1. SrBi<sub>2</sub>SiO<sub>6</sub> [Cmc2<sub>1</sub>]: r²SCAN formation energy -2.26 eV atom⁻¹
2. CsFeI<sub>3</sub> [C2/c]: r2SCAN+U+rVV10 largest atomic magnetic moment 3.63 μ_B, saturation magnetization 0.00 T, E(lowest non-FM order) − E(FM) -12 meV per magnetic atom
3. (310)-oriented BiPt<sub>3</sub>O<sub>4</sub> surface [Pm-3n]: GGA-PBEsol surface energy 0.36 J/m^2
4. KSiON [Ima2]: diffusion Monte Carlo on cohesion (with LDA's fixed nodes, against r2SCAN) change in cohesive energy on going from DFT to diffusion QMC 0.06 eV atom⁻¹
5. Sr<sub>2</sub>WO<sub>4</sub>S [P2<sub>1</sub>/c]: r²SCAN formation energy -2.68 eV atom⁻¹
6. PbZr<sub>3</sub>O<sub>2</sub> [Pc]: r2SCAN+rVV10 ρ 8.22 g/cc, E<sub>hull</sub> (compound itself excluded from the hull) 90 meV/atom, E<sub>coh</sub> 6.48 eV atom⁻¹, N(E<sub>F</sub>) 0.29 per eV per atom
7. Hg<sub>2</sub>SnSiAs<sub>4</sub> [I-4]: G0W0@HSE06 with spin-orbit coupling E<sub>inv</sub> (G0W0, negative for inverted bands) -0.17 eV, energy margin of the class assignment at the G0W0 level 0.12 eV, lasting inversion energy from one-shot GW -0.12 eV
8. MnCo<sub>2</sub>Ga<sub>5</sub> [R-3m]: r²SCAN formation energy -0.10 eV atom⁻¹
9. Y<sub>2</sub>TaS<sub>5</sub> [P-3]: r2SCAN+rVV10 formation energy -1.92 eV atom⁻¹
10. Li<sub>3</sub>MgBiTe [R3m]: r2SCAN+rVV10 formation energy -0.83 eV atom⁻¹
11. Tl5Te2I [I4/mcm]: r2SCAN+rVV10 mean atomic volume 34.3 Å^3/atom
12. ScAlTiO5 [P-1]: r²SCAN mean atomic volume 10.4 Å^3/atom
13. Mn<sub>3</sub>AlB<sub>4</sub> [Pmmm], double counting: fixed, bands: pbesol, kelvin: 600: PBEsol+DMFT at 600 K with a fixed double counting magnetic-ion share of the DMFT DOS at the gap edge where that share is smaller (0 if gapless or if a wide band sets the gap) 0.00 %
14. Al<sub>2</sub>TiO<sub>4</sub> [Fd-3m]: r2SCAN+U mean atomic volume 10.2 Å^3/atom
15. K<sub>6</sub>Ag<sub>6</sub>BrF<sub>23</sub> [Cm]: r²SCAN ρ 3.73 g/cc, E<sub>hull</sub> (compound itself excluded from the hull) 42 meV/atom, E<sub>coh</sub> 3.06 eV atom⁻¹
16. Ni<sub>12</sub>Be<sub>5</sub>AlSi<sub>6</sub> [P3], double counting: fixed, bands: r2scan, kelvin: 600: r2SCAN+DMFT at 600 K with a fixed double counting, paramagnetic PM-state E<sub>gap</sub> (DMFT) 0.0 eV, m*/m<sub>band</sub> (DMFT) 1.15, γ<sub>DMFT</sub> per f.u. 9.4 mJ/(mol K²), largest long-lived local moment of the paramagnet along a single axis from dynamical mean-field theory 0.04 μ_B, largest equal-time local moment along one axis in DMFT 0.94 μ_B
17. ZrRh<sub>2</sub>Pt<sub>5</sub>Al<sub>4</sub> [I4/mmm]: r²SCAN modulus of rigidity (G) 97 GPa, modulus of elasticity in tension 255 GPa
18. CsNa<sub>2</sub>YAl<sub>2</sub>V<sub>8</sub>Si<sub>14</sub>O<sub>46</sub> [P1]: r2SCAN+U+rVV10 (remark: the magnetic order is undecided) magnetization M 0.05 μB per atom
19. Fe<sub>2</sub>CuBe<sub>2</sub>Al [P4/mmm], double counting: fixed, bands: r2scan, kelvin: 600: r2SCAN+DMFT at 600 K with a fixed double counting magnetic-ion share of the DMFT DOS at the gap edge where that share is smaller (0 if gapless or if a wide band sets the gap) 0.00 %
20. Sc<sub>2</sub>GaB<sub>2</sub> [P-3m1]: r²SCAN formation energy -0.58 eV atom⁻¹
21. Cr<sub>2</sub>TiN<sub>2</sub> [C2/m], double counting: following, bands: pbesol, kelvin: 600: PBEsol+DMFT at 600 K, paramagnetic PM-state E<sub>gap</sub> (DMFT) 0.0 eV
22. CdCl2-type MnCl<sub>2</sub>: r2SCAN+U+rVV10 magnetization M 0.00 μB per atom
23. Ta<sub>2</sub>Ir<sub>5</sub>Si [Pmm2]: r²SCAN magnetization M 0.00 μB per atom
24. Cs<sub>6</sub>Ba<sub>2</sub>CaI<sub>12</sub> [R-3]: diffusion Monte Carlo on cohesion (with LDA's fixed nodes) atomisation energy per atom calculated with diffusion QMC 3.22 eV atom⁻¹